DFT results

Calculations on Cs2AuBi (Cmcm) with DFT-r2SCAN yield a volume per atom of 45 Å³/atom.

Calculations on Al2BrClTe2 (Cm) with rVV10 yield a volume per atom of 32 Å³/atom.

With DFT-r2SCAN, we obtain for Cd2Mg2Se3Te (C2) a volume per atom of 29 Å³/atom.

Calculations on BaZrIrAl (F-43m) with DFT-HSE06 yield a volume per atom of 20 Å³/atom.